Calculated properties

With r2SCAN, we obtain for Bi7 O24 Ti6 Y1 (space group P1) a volume of 12.8 Å³ per atom. Calculations on Lu1 O3 Y1 (space group Pnma) with r2SCAN shifted to the HSE06 gap yield a refractive index at 589 nm (along a) of 2.02, a refractive index at 589 nm (along b) of 1.97 and a refractive index at 589 nm (along c) of 2.02. With r2SCAN, we obtain for ZnAu2O4 (space group I41/a) a gap slope with pressure of 11.2 meV/GPa, a theoretical gap slope with log volume of -1.27 eV, a theoretical least direct gap slope with log volume of -1.27 eV and a hydrostatic bulk modulus of 113 GPa. Calculations on Cs1 S2 Se1 Sn1 (space group P-1) with HSE06 yield a theoretical band gap of 2.42 eV. With r2SCAN, we obtain for B2 Cs2 O7 U1 (space group C2/c) an electrons per atom (filled shells, B 2p) of 1.1, a band centre from the valence band top (filled shells, B 2p) of -4.31 eV, an electrons per atom (filled shells, O 2p) of 4.7 and a band centre from the valence band top (filled shells, O 2p) of -2.36 eV. With r2SCAN, we obtain for Au3 Sb4 Tb3 (space group I-43d) an electrons per atom (filled shells, Tb 5d) of 2.1, a band centre from the valence band top (filled shells, Tb 5d) of -2.60 eV, an electrons per atom (filled shells, Au 5d) of 9.6, a band centre from the valence band top (filled shells, Au 5d) of -5.22 eV, an electrons per atom (filled shells, Sb 5s) of 1.6 and a band centre from the valence band top (filled shells, Sb 5s) of -9.21 eV. With r2SCAN, we obtain for Cu5 Ir5 La2 (space group Pmmm) a plasma frequency of 3.47 eV, a rms Fermi velocity of 3.72 ×10⁵ m/s, a resistivity times mean free path of 17.1 ×10⁻¹⁶ Ω m², a lowest plasma frequency of 2.41 eV, a highest plasma frequency of 4.18 eV and a resistivity times mean free path along best axis of 13.7 ×10⁻¹⁶ Ω m². Calculations on Y4Mg3Fe (space group P4/mmm) with r2SCAN with spin–orbit coupling yield an orbital moments (spins along c, Fe) of 0.056 μB and an orbital moments (spins along a, Fe) of 0.059 μB. Calculations on Cu1 O3 Rh1 (space group Cmmm) with HSE06 yield a theoretical band gap of 0.00 eV. With r2SCAN+U, we obtain for Br2 Eu1 O2 Sr1 V1 (space group I4mm) an energy of formation of -2.49 eV per atom. Calculations on Cs1 S1 Se1 U1 (space group R3m) with r2SCAN+rVV10 yield a states at the Fermi level per eV per atom of its element (U 6d) of 0.084, a states at the Fermi level per eV per atom of its element (U 5f) of 0.29, a states at the Fermi level per eV per atom of its element (Se 4p) of 0.027 and a states at the Fermi level per eV per atom of its element (S 3p) of 0.024. Calculations on CaIrPtGa2 (space group P4/nmm) with r2SCAN yield an interband ε2 (3 eV) of 10 and an interband ε2 (5 eV) of 5.3. With r2SCAN with spin–orbit coupling, we obtain for In1 P1 Sr1 (space group P3m1) a valence spin splitting of 0.00 meV and a conduction spin splitting of 29 meV. With HSE06, we obtain for Ni12In3Sb (space group P4/mmm) a theoretical band gap of 0.00 eV. With r2SCAN+U shifted to the HSE06 gap, we obtain for Ni1 O6 Rh1 Sr2 (space group Fm-3m) a refractive index at long wavelengths of 3.10, an electronic permittivity of 9.63, a refractive index at 589 nm of 3.63, an onset of direct absorption at 1 per μm of 1.27 eV, a theoretical onset above band gap of 0.13 eV and an onset of direct absorption at 10 per μm of 1.52 eV. Calculations on Au1 Pr1 Sb2 (space group P4/nmm) with r2SCAN+rVV10 yield a reflectance (450 nm) of 56 %, a reflectance (550 nm) of 55 %, a reflectance (633 nm) of 53 % and a reflectance (650 nm) of 52 %.